Within vdW-DF, TaAl [P-6m2] is found to have a DOS near EF (about ±0.2 eV) of 0.503 states/eV per atom and a mean Fermi speed of 5.712 10⁵ m/s.
YNi3Cu2 [P6/mmm] (ε_biax = +0.75% in the (0001) plane) was studied in r²SCAN, where its DOS near EF (about ±0.2 eV) equals 0.662 states/eV per atom, its strain energy equals 1.297 meV atom⁻¹ and its ⟨σ∥⟩ (tension positive) equals 1.985 GPa.
Within GGA-PBEsol, NiPtBi2 [P-3m1] is found to have a DOS near EF (about ±0.2 eV) of 0.545 states/eV per atom, a mean Fermi speed of 7.463 10⁵ m/s, a Voigt–Reuss–Hill shear modulus of 37.29 GPa, a VRH Young's modulus of 100.8 GPa, an elastic stiffness c11 of 152.2 GPa and an elastic stiffness c12 of 90.52 GPa.
V2NbMoC3 [R3m] was studied in vdW-DF-cx, where its DOS near EF (about ±0.2 eV) equals 0.577 states/eV per atom.
Within r2SCAN+rVV10, MnPd2Ga [Fm-3m] is found to have a DOS near EF (about ±0.2 eV) of 0.422 states/eV per atom, a mean Fermi speed of 7.742 10⁵ m/s, a DOS spin polarization near EF of -18.05 % and a largest atomic spin magnetic moment of 4.164 μB.
MnP-type palladium monosilicide [Pnma] (-1.2% [001] uniaxial strain) was studied in MS0, where its DOS near EF (about ±0.2 eV) equals 0.254 states/eV per atom, its strain energy equals 0.735 meV atom⁻¹ and its applied uniaxial stress (σ > 0 for tension) equals -1.524 GPa.
VMoN [P4/nmm] (cell parameters taken from TaMoN) was studied in GGA-PBEsol, where its DOS near EF (about ±0.2 eV) equals 0.821 states/eV per atom, its ħω_p (directional average) equals 4.010 eV, its unscreened plasma energy in the basal plane equals 4.412 eV, its orientation-averaged ρλ product equals 10.52 10⁻¹⁶ Ω m² and its ab-plane ρ × λ equals 8.878 10⁻¹⁶ Ω m².
Within optB88-vdW, LaPtO4 [P-1] is found to have a DOS near EF (about ±0.2 eV) of 0.597 states/eV per atom.
IrIn6 [P4/mmm] (+1.5% biaxial strain in the (110) plane) was studied in r2SCAN+SOC (remark: doubtful), where its DOS near EF (about ±0.2 eV) equals 0.461 states/eV per atom.
Sc4Ge2Br3Cl [Cm] was studied in rev-vdW-DF2, where its DOS near EF (about ±0.2 eV) equals 0.217 states/eV per atom.
VSiC2 [R3m] was studied in GGA-PBEsol, where its DOS near EF (about ±0.2 eV) equals 0.529 states/eV per atom, its mean Fermi speed equals 2.544 10⁵ m/s, its Voigt–Reuss–Hill shear modulus equals 94.61 GPa, its VRH Young's modulus equals 247.2 GPa, its elastic stiffness c11 equals 403.6 GPa and its elastic stiffness c12 equals 133.0 GPa.
Within HSE06, Zr2PdH2 [I4/mmm] is found to have a DOS near EF (about ±0.2 eV) of 0.670 states/eV per atom.